Computed values

crystal; system; functional; remark; result
α-cristobalite SiO2(101) with 4.9 single silanols per nm²; "etch step (*NH)2(*O)SiF + HF(g) + HF(g) → (*NH)(*O)SiF2···*NH2 + HF(g) (HF adding across the Si-N back bond, with a second HF as the proton's relay; NH in place of two of the site's O neighbours), 1.63 nm² cell"; ωB97M-V//r2SCAN+rVV10 with a CCSD(T) cluster correction; "r2SCAN+rVV10 missed its lab check on barriers; a higher saddle may lie on the way; the saddle covers only a later part of the step"; "intrinsic barrier from the adsorbed state 0.46 eV; saddle-point energy relative to the separated reactants -0.34 eV"
GaN(10-10) with each topmost Ga capped by one OH and each topmost N by one H; etch step *Ga + *NH + HCl(g) + H2O(g) → *Ga-Cl + *NH-H + H2O(g) (HCl splitting its H-Cl bond over Ga and NH, with H2O as the proton's relay), 0.99 nm² surface cell; rev-vdW-DF2//r2SCAN+rVV10; not checked against measurements; "ΔE‡ relative to the adsorbed reactants 1.61 eV; saddle-point energy relative to the separated-reactant asymptote 0.66 eV; reverse activation energy relative to the adsorbed products 0.16 eV; effective activation energy Ea,eff (largest rise from any state to any subsequent state, desorption included) 1.92 eV"
pristine (100) surface of TiN; "reaction [C2H6N]* + Mo(PhEt)2 → [C2H6N]Mo(PhEt)* + PhEt (Mo(PhEt)2 = bis(ethylbenzene)molybdenum) at a full inhibitor layer of bis(dimethylamino)dimethylsilane (bound by SiMe2(NMe2)2 → SiC4H12N* + C2H6N*; 1.1 per nm²), 1.78 nm² supercell"; rev-vdW-DF2//r2SCAN+rVV10; "not checked against measurements; from a constrained structure, not a true saddle; the true top may be higher"; transition-state energy relative to the adsorbed state 2.15 eV
bare Ru(0001); "reaction C5H9O2* → C5H9O* + O* at a full inhibitor layer of pivalic acid (bound by tBuCOOH → C5H9O2* + ½ H2; 3.8 per nm²), 1.57 nm² cell"; optB88-vdW//r2SCAN+rVV10; r2SCAN+rVV10 missed its lab check on layers' densities and losses; barrier height 0.96 eV
adsorbate-free Si(001)-2×1 with one Sb atom on the nearest crystallographically similar top site not bonded to the site; reaction GeH4(g) → GeH3* + H* (dissociative adsorption) at the two atoms of one dimer (bare Si and bare Si), 2.36 nm² surface cell; r2SCAN+rVV10; this method missed its lab check on barriers; "forward reaction barrier from the adsorbed state 0.33 eV; ΔETS with reactants at infinite separation as reference -0.08 eV; reverse barrier 2.38 eV"
hydrogen-passivated silicon (110) surface outside the reaction site; "reaction SiH3* → SiH* + H2(g) (elimination from an adsorbed fragment; the group's H leaves with one of its own H atoms) at two bonded surface atoms (Ge-SiH3 and Ge-H), 1.25 nm² surface cell"; ωB97M-V//r2SCAN+rVV10; not checked against measurements; "forward activation energy 2.25 eV; reverse activation energy from the adsorbed products 0.19 eV"
(111) surface of silicon with one F atop every top-layer Si atom; etch step (*Si)3Si• + CF4(g) → (*Si)3SiF + CF3(g) (the dangling bond taking F from CF4), 1.15 nm² surface cell; HSE06-D3(BJ)//r2SCAN+rVV10; "this method missed its lab check on barriers; semilocal DFT tends to lower or remove radicals' barriers"; "intrinsic barrier from the adsorbed state 1.41 eV; saddle-point energy relative to the separated reactants 1.29 eV; reverse activation energy from the adsorbed products 1.44 eV; Ea,overall (largest rise from any state to a later one, incl. desorption) 1.41 eV"
otherwise clean GaAs(110); "reaction Ga(CH3)2* → GaCH3* + CH3* (decomposition of an adsorbed fragment; the group's CH3 moves to a surface Ga atom that is bonded to its site, and its Ga atom bonds to a surface As atom that is two bonds from its site) at two bonded surface atoms (Ga-CH3 and As-Ga(CH3)2), 1.35 nm² cell"; ωB97M-V//r2SCAN+rVV10; "r2SCAN+rVV10 missed its lab check on barriers; a lower path may exist"; "forward activation energy 0.85 eV; reverse barrier 0.44 eV"
H-covered In0.5Ga0.5P(001)-2×2; "reaction PH3(g) + H* → PH2* + H2(g) (exchange with a surface group; the molecule's H atom bonds to the surface group's H atom, and the rest of the molecule stays on the surface) at a surface P atom, one H per dimer, 1.28 nm² cell"; ωB97M-V//r2SCAN+rVV10; "not checked against measurements; one random arrangement of the alloy"; "forward reaction barrier from the adsorbed state 2.42 eV; ΔETS with reactants at infinite separation as reference 2.00 eV; reverse activation energy from the adsorbed products 1.35 eV; Ea,overall incl. desorption (largest energy increase from any state to a later one) 2.42 eV"
amorphous HfO2 with 6.7 F per nm²; ligand transfer F* + Si(CH3)3(NMe2) → NMe2* + SiF(CH3)3, which hands NMe2 to a top Hf atom (originally bonded to 5 F and 1 O), 1.19 nm² cell; ωB97M-V//r2SCAN+rVV10; "r2SCAN+rVV10 missed its lab check on barriers; one patch of a glass that a learned potential made; the surface is metastable, as it has a lower form"; "intrinsic barrier from the adsorbed state 1.28 eV; saddle-point energy relative to the separated reactants 0.02 eV; reverse activation energy from the adsorbed products 0.53 eV; Ea,overall (largest rise from any state to a later one, incl. desorption) 1.28 eV"
otherwise H-terminated 4H-SiC(000-1) with bilayer steps; "reaction C3H8(g) → CH(CH3)2* + H* (dissociative adsorption; CH(CH3)2 goes to the Si atom and H to the C atom) at an atom of a step's edge and the lower terrace's nearest (bare Si and bare C), 2.62 nm² surface cell"; rev-vdW-DF2//r2SCAN+rVV10; r2SCAN+rVV10 missed its lab check on barriers; "forward reaction barrier from the adsorbed state 0.54 eV; ΔETS with reactants at infinite separation as reference 0.21 eV; reverse barrier 2.75 eV; energetic span δE, max(Ej − Ei) with state j after state i 0.54 eV"
amorphous Al2O3 film surface carrying 7.2 fluorine atoms per nm²; ligand transfer F* + BCl3 → Cl* + BFCl2, which hands Cl to a top Al atom (originally bonded to 2 O and 2 F), 1.11 nm² surface cell; RPBE//r2SCAN+rVV10; "r2SCAN+rVV10 missed its lab check on barriers; a barrierless path may exist; a lower path may exist; one patch of a glass that a learned potential made; the surface is metastable, as it has a lower form"; "intrinsic barrier from the adsorbed state 0.32 eV; saddle-point energy relative to the separated reactants 0.48 eV; reverse activation energy from the adsorbed products 0.70 eV; Ea,overall (largest rise from any state to a later one, incl. desorption) 0.48 eV"